beta-ditantalum nitride was studied in r2SCAN, where its modulus of rigidity equals 163 GPa and its modulus of elasticity in tension equals 415 GPa. As measured, Ta2N (P63/mmc) has a Young's modulus of 400 GPa (film, vacuum annealed at 600 C, on sapphire, nanoindentation).